With r²SCAN+rVV10, we obtain for the reaction SiH2Cl2(g) + H* → SiHCl2* + H2(g) (exchange with a surface group; the two bonds swap partners) at a surface Ge atom on Ge(111) surface with H termination (1.25 nm² supercell) a ZPE contribution to the surface reaction barrier E$_a$, referenced to the adsorbed reactant of -0.06 eV, a ZPE(TS) − ZPE(separated reactants) of -0.05 eV, a ZPE contribution to the adsorption energy of the precursor state before reaction of 0.01 eV and a change in the reaction energy on including ZPE, for separated reactants going to separated products of -0.13 eV.

Calculations on the reaction cyclo[C(C(CH2)(CH3))CHCHC(CH3)CHCH]* → cyclo[C(C(CH)(CH3))CHCHC(CH3)CHCH]* + H* on Ru(0001) with harmonic transition-state theory on r²SCAN+rVV10//rev-vdW-DF2 (remark: the same calculation in rev-vdW-DF2 missed its lab check on barriers) yield a log10 of the forward rate coefficient in s⁻¹ at 200 °C of 9.4, a log10 of the forward rate coefficient in s⁻¹ at 300 °C of 10.1, a log10 of the forward rate coefficient in s⁻¹ at 400 °C of 10.5, a log10 of the reverse rate constant in s⁻¹ at 300 °C, per site at unit coverages of 6.9 and a log10 of the reaction probability per gas-surface collision at 300 °C of 0.0.

Calculations on an O atom (bonded to 3 In at 2.07 to 2.20 Å) in amorphous 2:1:1 indium-gallium-zinc oxide (non-defective cell, melt-quench realization 5) with DFT (r2SCAN) (remark: such values missed their lab check; a learned potential made the glass) yield a ¹⁷O C_Q of 4.13 MHz and a quadrupolar asymmetry of 0.25.

With scalar-relativistic r²SCAN, we obtain for an isolated pair of neutral Cr and Se atoms (lowest electronic state found, the interaction energy over the bare nuclei's repulsion) (remark: not checked against measurements) a screening function at r = 0.25 Å of 0.184, a screening function at r = 0.3 Å of 0.144, a screening function at r = 0.35 Å of 0.116, a screening function at r = 0.4 Å of 0.0906, a screening function at r = 0.45 Å of 0.0709 and a screening function at r = 0.5 Å of 0.0565.

Calculations on an In atom (bonded to 6 O; 3.68 Å from the defect) at interstitial H (charge -1; as a hydroxyl; nearest metals Ga at 2.4 Å, Zn at 2.6 Å, Ga at 2.6 Å, In at 2.7 Å and In at 2.9 Å) in amorphous InGaZnO4 (cooled at 3 K/ps) with HSE06 on r²SCAN geometries (remark: such values missed their lab check, which had only other elements; a learned potential made the glass; metals trap two of the electrons, and in HSE06 such forms are almost never as stable as charge +1; includes a lasting rearrangement of the glass) yield a quadrupole coupling constant C_Q of ¹¹⁵In of -221 MHz.

Calculations on Ge_Si in PtSi(011) (Si termination, depth 5.1 Å) (axes chosen so that b < a < c) with r²SCAN+rVV10 on rescaled rev-vdW-DF2 geometries (remark: the same calculation in rev-vdW-DF2 missed its lab check on pure metals) yield a substitutional formation energy E$_{form}$ (Ge supplied by solid germanium, Si removed to solid silicon) of 0.47 eV.

With r²SCAN+rVV10, we obtain for the reaction Hf-O + H2O → Hf-OH + H-O of one molecule with one Hf-O bond in amorphous HfSiO4 (at one 2.07 Å bond picked as typical, with the attacked Hf bonded to 6 O, and the leaving O to 3 Hf at angles of 98° and 138° to the bond) (remark: barely checked against measurements; a learned potential made the glass; other bonds change too; probably about 0.2 eV too low, to judge by coupled cluster on molecules; the search is unsure in glasses with a metal; the attacked bond doesn't fully break) a transition state energy E$_{TS}$ (referenced to the free gas and pristine glass) of 0.15 eV.

Calculations on one Li atom on free-standing graphene with a six-atom hole (one ring) whose 6 rim atoms are replaced by N (where it lands) with r²SCAN+rVV10 yield a QTAIM charge of Li of 0.94 e, a Hirshfeld-partitioned spin magnetization on Li of 0.00 μB, a total spin moment M$_{tot}$ of 0 μB and a shortest lithium–nitrogen distance of 2.13 Å.

Calculations on H-terminated Si(110) (one H per top Si atom) with 3.2 H per nm² additionally adsorbed (1.25 nm² supercell) with r²SCAN+rVV10 (remark: a rebuilt layer, which a real surface needn't reach) yield a broken backbonds per supercell of 3.

With ωB97M(2)//PBE0-D3(BJ), we obtain for the gas-phase reaction iPr-dad → CH3CH(CH3)NCHCHN + CH3CHCH3 (iPr-dad: 1,4-diisopropyl-1,4-diazabutadiene) (remark: not checked against measurements) a ΔH$_r$(T = 298 K) of 330.6 kJ/mol.

With r²SCAN+rVV10, we obtain for zinc blende ZnO (unstrained) (remark: not checked against measurements) a total energy difference with respect to the wurtzite phase of 17.4 meV per formula unit.

With r²SCAN with HSE06 band edges, we obtain for Re replacing Ge in tetragonal ordered Ge$_{0.25}$Si$_{0.75}$ (P$\bar{4}$m2, No. 115) (ordered phase of the alloy) (remark: this method missed its lab check on levels) a no-phonon line energy for electron trapping by the defect in charge state 0 of 0.59 eV, a structural relaxation energy after a defect of charge 0 captures an electron of 0.08 eV and an emission linewidth at 300 K for electron capture by the 0 charge state of 0.16 eV.

Calculations on Ni-Al divacancy in Ni5Al3 (Cmmm) (with the a axis shorter than b) with RPBE + transition-state theory with r²SCAN vibrations (remark: the same calculation in r2SCAN missed its lab check on diffusion in compounds; a lower path may exist) yield a log10 of the defect diffusion coefficient along the b axis in cm²/s at 300 °C of -12.8.

Calculations on the reaction [C2H3O2]* + MoOF4 → F* + [C2H3O2]MoOF3 at a full inhibitor layer of acetic acid (bound by AcOH + OH* → C2H3O2* + H2O; 3.4 per nm²), less one molecule per cell, on a-SiO$_2$ with a surface OH coverage of 4.1 per nm² (1.45 nm² periodic slab, gas held at 10 Pa) with transition-state theory on r²SCAN+rVV10 (remark: not checked against measurements; from a constrained structure, not a true saddle; one patch of a glass that a learned potential made; the slab has a lower form; with estimated vibrations) yield an E$_a$(from adsorbed state, 400 °C) in the Arrhenius rate law of 0.61 eV, a log10(ν / s⁻¹) of the reaction out of the adsorbed state at 400 °C of 13.2, a common logarithm of the forward reaction rate coefficient (per second, from the adsorbed state) at 400 °C of 8.7, a log k$_b$ (base 10, backward reaction, s⁻¹) at 400 °C of 8.3 and a log10 of the reaction probability per surface collision at 400 °C of -1.1.

Calculations on 4H-SiC:In (P63mc, [In] = 1.0×10²¹ cm⁻³, 2.08% of C sites) (dopants: neutral and periodic, site: hexagonal, neighbors: 4 Si, lattice: undoped r2SCAN, site symmetry: 3m, SOC: off) with HSE06 on r²SCAN geometries (remark: not checked against measurements; another form is close in energy, and other methods may prefer it) yield a doping-induced shift ΔE of the lowest sublevel of the split CB edge for minority-spin electrons of -0.159 eV, a spectral weight carried by the lowest level split from the bottom of the conduction band, for minority spin of 23 %, a doping-induced conduction-band-edge shift ΔE$_c$ for the second-lowest split component (minority spin) of 0.077 eV and a spectral weight of the second-lowest minority-spin level derived from the conduction-band edge of 70 %.

Calculations on a Mo atom (in Cl3MoO; bonded to O and 3 Cl, and to 2 Ir of the surface) of reacted MoOCl4 (split into Cl3MoO (on Ir) and Cl (on Ir)) on clean Ir(111) surface (areal coverage of 0.98 per square nanometer) with r²SCAN on r²SCAN+rVV10 geometries (remark: other products may be lower) yield an initial-state Bader charge of Mo (no core hole) of 1.83 e, a Bader charge of Mo with the core hole (hole charge included) of 1.37 e and an increase in the adsorbate's Bader electron population with the core hole (an overestimate of the charge transfer) of 1.23.